GLLB-SC gives GeIn<sub>2</sub>O<sub>7</sub>Si (Cm) (uniaxial strain ε = -3% along [100]) a calculated band gap E<sub>g</sub> of 4.93 eV.

DFT-r2SCAN predicts that Sn3Ge2 (P4/mbm) (+1% uniaxial strain along [110]) has a calculated band gap E<sub>g</sub> of 0.00 eV.